Calculated properties

* 180° ferroelectric domain wall lying in the (11-20) plane of wurtzite MgS, the armchair inversion boundary, at -3% biaxial strain across the polar axis: r²SCAN+rVV10 mean bond length of Mg (inside a domain) 2.419 Å, mean bond length of Mg (at the wall) 2.412 Å, mean bond length of Mg (at the moving wall's transition state) 2.405 Å
* rock-salt MgO with 5 Be for Mg in 16 formula units, lowest arrangement found, stress-free, space group P1: r²SCAN+rVV10 (remark: not checked against measurements; the rock-salt cell is probably only metastable) mean bond length of Mg 2.078 Å, shortest bond of Mg 1.955 Å, effective coordination number of Mg 5.8, largest displacement of Mg from its ideal site 0.22 Å, mean bond length of Be 1.583 Å, shortest bond of Be 1.533 Å